First-principles data

HISS run on WRu3Al2 [#123], +2% biaxial strain in the (100) plane, other dimensions held (remark: without LO-TO splitting) finished: highest optical phonon frequency at Γ = 384 cm-1